crystal; symmetry; method; absorption cross section per particle volume (C_abs/V) for a small sphere immersed in water, 400 to 700 nm [μm²/μm³]; absorption cross section per particle volume (C_abs/V) for a small sphere immersed in water, 700 to 1350 nm [μm²/μm³]
orthorhombic Au6 Pd5 Ti1; Cmmm; r²SCAN; 14; 3.3
tetragonal Al1 Cu4 Si3 Sr2; P-4m2; r²SCAN; 25; 6.9